{"compound": "ZnInGaO4 (indium gallium zinc oxide)", "space_group": "Cmcm, no. 63", "system": "Ga_In defect, growth conditions giving the lowest defect formation energy", "method": "r2SCAN with HSE06 band edges", "ΔHf (EF = E_VBM + Eg/2) [eV]": 0.64}
{"compound": "Ba2NH (barium nitride hydride)", "space_group": "R-3m, no. 166", "system": "S_N defect, growth conditions giving the lowest defect formation energy", "method": "r2SCAN with HSE06 band edges", "remark": "further charges may be stable", "ΔHf (EF = E_VBM + Eg/2) [eV]": -0.05}
{"compound": "anti-Ruddlesden-Popper Ca4Sb2O", "space_group": "I4/mmm", "system": "F on O's site, in the growth that favours it most", "method": "r2SCAN+rVV10 with HSE06 band edges", "remark": "further charges may be stable", "ΔHf (EF = E_VBM + Eg/2) [eV]": -0.38}
{"compound": "ZnSn2O5", "space_group": "Cmcm, no. 63", "system": "Sb_Sn defect, growth conditions giving the lowest defect formation energy", "method": "r2SCAN with HSE06 band edges", "ΔHf (EF = E_VBM + Eg/2) [eV]": -1.03}
{"compound": "karrooite (MgTi2O5)", "space_group": "Cmcm", "system": "Al on Ti's site, in the growth that favours it most", "method": "r2SCAN with HSE06 band edges", "ΔHf (EF = E_VBM + Eg/2) [eV]": 1.03}
{"compound": "α-zinc pyrovanadate", "system": "Cl_O defect, 8f (0.22, 0.42, 0.11), growth conditions giving the lowest defect formation energy", "method": "r2SCAN with HSE06 band edges", "remark": "further charges may be stable", "ΔHf (EF = E_VBM + Eg/2) [eV]": 0.43}
{"compound": "Sc2S3 (scandium(III) sulfide)", "space_group": "Fddd, no. 70", "system": "Mn_Sc defect, 16g site at (0.12, 0.12, 0.04), under growth conditions most favorable to the defect", "method": "r2SCAN with HSE06 band edges", "ΔHf (EF = E_VBM + Eg/2) [eV]": 0.49}
{"compound": "Ca2PdO4", "space_group": "Pbam, no. 55", "system": "La_Ca defect, chemical potentials set by the host's decomposition products", "method": "r2SCAN with HSE06 band edges", "remark": "further charges may be stable", "ΔHf (EF = E_VBM + Eg/2) [eV]": 0.57}
{"compound": "polar orthorhombic hafnium oxide", "space_group": "Pca2_1, no. 29", "system": "W_Hf defect, growth conditions giving the lowest defect formation energy", "method": "r2SCAN with HSE06 band edges", "remark": "further charges may be stable", "ΔHf (EF = E_VBM + Eg/2) [eV]": 0.77}
{"compound": "Mg2GeO4 (magnesium orthogermanate)", "space_group": "Fd-3m, no. 227", "system": "Li_Mg defect, growth conditions giving the lowest defect formation energy", "method": "r2SCAN with HSE06 band edges", "remark": "further charges may be stable", "ΔHf (EF = E_VBM + Eg/2) [eV]": 0.64}
{"compound": "LiGaSi2O6", "space_group": "C2/c, no. 15", "system": "Al_Si defect, growth conditions giving the lowest defect formation energy", "method": "r2SCAN with HSE06 band edges", "remark": "The perfect crystal gains by a distortion that a defect or a carrier set off in another calculation, so it is probably unstable at 0 K, and these numbers are for the undistorted form", "ΔHf (EF = E_VBM + Eg/2) [eV]": 0.68}
{"compound": "BaZrN2", "space_group": "P4/nmm, no. 129", "system": "Zr_Ba defect, growth conditions giving the lowest defect formation energy", "method": "r2SCAN with HSE06 band edges", "remark": "further charges may be stable", "ΔHf (EF = E_VBM + Eg/2) [eV]": 0.68}